hydroxylated MgO(111), with 13.1 bridging OH per nm², band of the rock of CH3 bonded to Si (the 2nd highest in wavenumber of 3 such; 2 modes per cell) at the reacting site after the step O-H* + SiMe3(NMe2) → O-SiMe3* + HNMe2, 0.9 nm² cell by DFT (PBEsol) (remark: not checked against measurements; the product may have lower forms) → surface-normal component of the infrared intensity per cell 0.0 km/mol
bare β-Si3N4(0001), band of the rock of CH2 bonded to C and N (mixed with the rock of CH3 bonded to C; 3 modes per cell) at the reacting site after the step Hf(NEtMe)4 → Hf(NEtMe)3* + NEtMe*, 1.5 nm² cell by DFT (PBEsol) (remark: not checked against measurements; the product may have lower forms; rough, from few k-points) → absolute IR intensity A per cell (E ∥ surface, both directions summed) 36 km/mol
hydrogen-covered 2×1 silicon (001) surface, band of the rock of SiH2 bonded to two Si (the higher in wavenumber of 2 such; one mode per cell) at the reacting site before the step H* + H* → H2(g) (with both atoms from the first of two neighbouring top atoms that aren't dimerised (SiH-H and SiH-H); each site atom also has an outer H), 2.4 nm² cell by DFT (PBEsol) (remark: not checked against measurements; less sure, as it couples to atoms that were held) → surface-normal component of the infrared intensity per cell 0.1 km/mol
Ge(100)-(2×1), with one Cl on each dimer atom, band of the Ge-Cl stretch of Cl bonded to Ge (mixed with the motion of the slab's own bonds; 8 modes per cell), 1.3 nm² cell by rev-vdW-DF2 (remark: not checked against measurements) → surface-normal component of the infrared intensity per cell 56 km/mol
a-SiO2 terminated by OH at an areal density of 4.1 nm⁻², band of the rock of CH2 bonded to C and N (mixed with the rock of CH3 bonded to C; rock of CH3 bonded to N; the higher in wavenumber of 2 such; 2 modes per cell) at the reacting site before the step O-H* + O-Hf(NEtMe)3* → (O)2Hf(NEtMe)2* + HNEtMe (earlier: Hf(NEtMe)4 binds at O-H and loses NEtMe as HNEtMe), 1.5 nm² cell by rev-vdW-DF2 (remark: not checked against measurements; one small patch, and a learned potential made the glass) → surface-normal component of the infrared intensity per cell 2.1 km/mol
hydroxylated α-Al2O3(0001) with a bridging OH density of 15.3 nm⁻², band of the bend of CH bonded to two C and Hf (mixed with the C-C stretch of CH bonded to two C and Hf; the 4th highest in wavenumber of 8 such; 3 modes per cell) at the reacting site after the step O-H* + Hf(MeCp)2Me(OMe) → O-Hf(MeCp)2(OMe)* + CH4, 1.4 nm² cell by rev-vdW-DF2 (remark: not checked against measurements; the product may have lower forms) → surface-normal component of the infrared intensity per cell 2.1 km/mol
hydroxyl-covered monoclinic HfO2(001) with 7.6 bridged OH groups per nm², band of the O-H stretch of OH bonded to two Hf (4 modes per cell) at the reacting site before the step O-H* + HfCl4 → O-HfCl3* + HCl, 1.1 nm² cell by r²SCAN+rVV10 (remark: not checked against measurements) → surface-normal component of the infrared intensity per cell 44 km/mol
bare AlN(10-10), band of the Al-N stretch of N bonded to Al and two C (mixed with the motion of the slab's own bonds; one mode per cell) at the reacting site after the step SiMe3(NMe2) → SiMe3* + NMe2*, 0.9 nm² cell by DFT (PBEsol) (remark: not checked against measurements; the product may have lower forms) → surface-normal component of the infrared intensity per cell 0.8 km/mol
hydroxylated wz-ZnO(0001) with 5.6 OH per nm² in bridging positions, band of the antisymmetric deformation of CH3 bonded to Si (6 modes per cell) at the reacting site after the step O-H* + SiMe3(NMe2) → O-SiMe3* + HNMe2, 1.1 nm² cell by DFT (PBEsol) (remark: not checked against measurements; the slab has an unscreened polarization field; the product may have lower forms; rough, from few k-points) → absolute IR intensity A per cell (E ∥ surface, both directions summed) 12 km/mol
bare Mo(110), band of the in-plane vibration of H bonded to three Mo (mixed with the up-and-down vibration of H bonded to three Mo; 2 modes per cell) at the reacting site after the step EtSH → SEt* + H* (EtSH dissociates at a bond to H), 1.1 nm² cell by rev-vdW-DF2 (remark: not checked against measurements; the product may have lower forms) → surface-normal component of the infrared intensity per cell 0.2 km/mol
(111)-oriented diamond with hydrogen termination (one H per topmost C), band of the bend of CH bonded to three C (2 modes per cell) at the reacting site before the step C-H* + HfCl4 → C-HfCl3* + HCl, 0.9 nm² cell by DFT (PBEsol) (remark: not checked against measurements; rough, from few k-points) → absolute IR intensity A per cell (E ∥ surface, both directions summed) 0.6 km/mol
bare Ru(0001), band of the in-plane vibration of H bonded to three Ru (the lower in wavenumber of 2 such; one mode per cell) at the reacting site after the step H2O → OH* + H* (H2O dissociates at a bond to H), 1.0 nm² cell by DFT (PBEsol) (remark: not checked against measurements; the product may have lower forms) → surface-normal component of the infrared intensity per cell 0.0 km/mol
hydroxyl-bearing (111) face of In2O3 (bixbyite structure) with 3.4 OH per nm² in bridging sites, band of the skeletal bend at Si bonded to three C and O (mixed with the skeletal bend at In bonded to six O; the lower in wavenumber of 2 such; one mode per cell) at the reacting site after the step O-H* + SiMe3(NMe2) → O-SiMe3* + HNMe2, 1.8 nm² cell by DFT (PBEsol) (remark: not checked against measurements; the product may have lower forms; less sure, as it couples to atoms that were held; rough, from few k-points) → absolute IR intensity A per cell (E ∥ surface, both directions summed) 63 km/mol